Within PBEsol (partly with r2SCAN force constants) + T-matrix and Boltzmann transport, a vacancy on the Sb sublattice of B3 AlSb (N_defect = 1e20 cm^-3, charge state +1, free-carrier scattering omitted) (remark: the same calculation in r2SCAN missed its lab check on dopants that give free carriers; the defect's scattering is probably a little low; a lower structure may have been missed; this charge state may not be the stable one; rough, as an atom is too loosely held to be harmonic) is found to have a phononic thermal conductivity k_ph at 200 K of 13.5 W/m·K, a phononic thermal conductivity k_ph at 400 K of 8.59 W/m·K and a phononic thermal conductivity k_ph at 600 K of 6.51 W/m·K. Within PBEsol (partly with r2SCAN force constants) + T-matrix and Boltzmann transport, Auᵢ in zinc blende GaAs (N_defect = 1e20 cm^-3, charge state +1, free-carrier scattering omitted) (remark: the same calculation in r2SCAN missed its lab check on dopants that give free carriers; the defect's scattering is probably a little low; rough, as an atom is too loosely held to be harmonic) is found to have a phononic thermal conductivity k_ph at 200 K of 19.1 W/m·K, a phononic thermal conductivity k_ph at 400 K of 11.7 W/m·K and a phononic thermal conductivity k_ph at 600 K of 8.59 W/m·K.